DFT results

Task: estimate the vdW-DF-cx result for ThB12 (space group Fm-3m) (at 5 GPa).
Answer: density of states within about 0.4 eV of the Fermi level 0.128 states/eV per atom

Q: What does LDA give for hemimorphite (H2Zn2SiO5)?
A: The calculated band gap is 3.2 eV.

Q: What does rev-vdW-DF2 give for PbZnSe2 (space group P-6m2)?
A: The lattice constant a is 4.057 Å, the lattice constant c is 17.47 Å, the density is 5.743 g/cm³, the mean distance to the nearest neighbour is 2.596 Å, the shortest distance from Pb to its first shell of neighbours is 2.823 Å and the longest distance from Pb to its first shell of neighbours is 2.823 Å.

Q: What does SevenNet-0 (machine-learned potential) give for an atomically thin sheet of PtSe?
A: The lowest optical phonon at the zone centre (negative if imaginary) is 64.21 cm⁻¹.

Task: estimate the PBE result for VW2MoSe8 (space group P-6m2).
Answer: density of states within about 0.4 eV of the Fermi level 0.155 states/eV per atom, spin polarisation near the Fermi level -24.99 % and largest spin moment on one atom 1.179 μB

Task: estimate the rev-vdW-DF2 result for Hg2SO4 (space group P2/c) (-2% biaxial strain in the (001) plane).
Answer: mean electron mass 0.38 m_e

Task: estimate the PBEsol result for K2TaNbO6 (space group R3m) (at 6 GPa).
Answer: density 6.034 g/cm³, mean distance to the nearest neighbour 2.137 Å and mean distance from the K site to its 3 nearest neighbours 2.792 Å

Q: What does MS2 give for rhombohedral MgTc4O8 (space group R-3m) (remark: doubtful: it includes the strain energy of another functional's geometry)?
A: The energy of formation is -1.6 eV/atom.

Q: What does PBEsol give for Mg2Pb3S4Se (space group Imm2) (+2% biaxial strain in the (001) plane)?
A: The lattice constant a is 4.037 Å, the lattice constant b is 5.899 Å, the lattice constant c is 19.99 Å, the density is 6.120 g/cm³, the mean distance to the nearest neighbour is 2.750 Å and the shortest distance from Pb to its first shell of neighbours is 2.817 Å.

Q: What does PET-MAD-S 1.6+D3(BJ) (machine-learned potential) give for trigonal In2GaP2Sb (space group P3m1)?
A: The volume is 26 Å³/atom.

In experiments on GaSb (F-43m) at ambient pressure, the bulk modulus is 56 GPa (polycrystal, 298 K).
Task: estimate the PBE result for zincblende GaSb (space group F-43m) (at 4 GPa).
Answer: bulk modulus 64 GPa

Q: What does PBE give for tetragonal GeSb2Se4 (space group I-4m2) (at 1 GPa)?
A: The change in volume is -1.863 %.